| Compound | System | Functional | Remark | Segregation energy from a substitutional site in bulk Rh (negative if bound) [eV] |
|---|---|---|---|---|
| Co at the Σ7 symmetric tilt GB with (321) boundary plane and [-111] rotation axis in fcc Rh | solute replacing Rh at 0.5 Å from the GB plane, coverage of 1 atom per 0.81 nm² | r2SCAN | this method missed its lab check | -0.22 |